We ran HSE06@PBE on a neutral interstitial O atom in willemite-II Si3N4 (28-atom supercell) and found that its calculated maximum gap around the Fermi energy is 4.860 eV and its calculated gap between the highest occupied and lowest unoccupied levels is 4.860 eV. When undoped Si3N4 (amorphous) is measured, the band gap is 5.0 eV (298 K).
When a (010) film of CoFe (about 8 Å thick ({110} on the underlying cubic axes), with Ru for the outermost Fe) is calculated with PBE, the magnetization M is 1.75 μ_B/atom.
We ran PBE+rVV10L on a neutral Co vacancy (next to 6 Co, 1 Ge and 6 Si) in Co4GeSi3 [R3] (32-atom cell, from the pure elements) (remark: doubtful: it includes the strain energy of another functional's geometry) and found that its formation energy E_f is 1.51 eV.
When Pb2TiSnO6 [Fm-3m, no. 225] is calculated with PBE, the atomic volume is 13.2 Å3/atom.
We ran vdW-DF-cx on a substitutional Cd impurity at the Ga site (site 1 of 2) in InGa2P3 [P3m1, no. 156] (1/8 substitution) and found that its calculated maximum gap around the Fermi energy is 0.937 eV and its calculated gap between the highest occupied and lowest unoccupied levels is 0.000 eV.
When the (0 0 1) facet of Fe4Co [I4/mmm, no. 139] (21.1-Å-thick slab) is calculated with r2SCAN+rVV10, the calculated energy gap is 0.00 eV.
When the (11-20) facet of InGaBP3 [P3m1, no. 156] (5.6-Å-thick slab) is calculated with PET-OMat-S (machine-learned potential), the surface energy per unit area is 0.41 J m-2.
When a neutral Mo vacancy (site 1 of 2) in WMo3N4 [P-3m1] (32-atom cell, from the pure elements) is calculated with PBE, the formation energy E_f is 0.66 eV.
We ran r2SCAN on a substitutional Ge impurity at the Si site (site 2 of 2) in TaTi3Si4 [Pmmm, no. 47] (1/16 substitution) (remark: doubtful: it includes the strain energy of another functional's geometry) and found that its substitution energy is 0.23 eV.
When a neutral interstitial H atom in chalcopyrite LiInTe2 (32-atom cell, chemical potentials of the pure elements) is calculated with r2SCAN+D3(BJ)-ATM (remark: doubtful: it includes the strain energy of another functional's geometry), the formation energy E_f is 2.05 eV.
We ran PBE+D3(BJ) on a free-standing 2D crystal of BN and found that its calculated energy gap is 4.59 eV.
When a neutral Cd vacancy (next to 3 S and 1 Se) in Cd4SSe2Te [P3m1] (32-atom cell) is calculated with r2SCAN, the calculated maximum gap around the Fermi energy is 1.070 eV and the calculated gap between the highest occupied and lowest unoccupied levels is 0.000 eV.
When a neutral Si monovacancy (site 2 of 4) in Sn4Si4C5Ge3 [Pm, no. 6] (32-atom supercell) is calculated with PBEsol, the DOS within ~0.4 eV of EF is 0.169 states/eV per atom.
We ran LDA on neutral Nb on the vanadium site in TaNbVN3 [P3m1, no. 156] (24-atom cell, chemical potentials of the pure elements) (remark: doubtful) and found that its formation energy E_f is -0.11 eV.
When PdNiGeSi [Pmc21, no. 26] is calculated with PET-OMat-S (machine-learned potential), the atomic volume is 14.3 Å3/atom.
When the (1 0 0) facet of CrCTe [Pmn21, no. 31] (5.1-Å-thick slab) is calculated with PBE, the DOS within ~0.2 eV of EF is 0.372 states/eV per atom, the spin polarization near the Fermi level is 66.79 % and the maximum spin magnetic moment on a single atom is 2.357 μB.
When ScInO3 [R3c, no. 161] is calculated with PBE, the enthalpy of formation is -2.52 eV atom⁻¹.
We ran rev-vdW-DF2 on a sheet of gamma-GaSe [R3m] (3 layers) (remark: doubtful) and found that its CBM depth below vacuum is 4.40 eV. When GaSe (phase not stated) is measured, the electron affinity is 3.35 eV.
We ran optB88-vdW on a neutral Sb monovacancy (site 3 of 3) in BiSb3SeTe5 [Cm, no. 8] (30-atom cell, chemical potentials of the pure elements) (remark: doubtful: it includes the strain energy of another functional's geometry) and found that its formation energy E_f is 1.43 eV.
We ran PBE on the (0 1 0) facet of Cu2SnS3 [Cc, no. 9] (5.7-Å-thick slab) (remark: doubtful: it includes the strain energy of another functional's geometry) and found that its surface energy per unit area is 0.39 J m-2.
We ran PBE on a neutral Rb interstitial in Rb4TiSe4 [P-43m] (36-atom cell) (remark: doubtful) and found that its total magnetic moment per cell is 0.250 μB and its maximum spin magnetic moment on a single atom is 0.054 μB.
When LiBa3N [P63/mmc, no. 194] is calculated with SevenNet-0 (machine-learned potential), the atomic volume is 41.3 Å3/atom.
When the (11-20) facet of MgCdTe2 [R3m, no. 160] (7.0-Å-thick slab) is calculated with PBEsol, the CBM depth below vacuum is 3.46 eV.
We ran PBE on the (0001) facet of hexagonal Ti3Sn (7.0-Å-thick slab) and found that its DOS within ~0.2 eV of EF is 2.010 states/eV per atom.